DFT results

Sc₃In₃AlN₇ (R3m, No. 160), yttrium replacing scandium (Y_Sc) (site 1 of 3), 1 in 9; vdW-DF3-opt2; calculated largest Eg near the Fermi energy: 1.112 eV; calculated occupied-unoccupied gap: 1.112 eV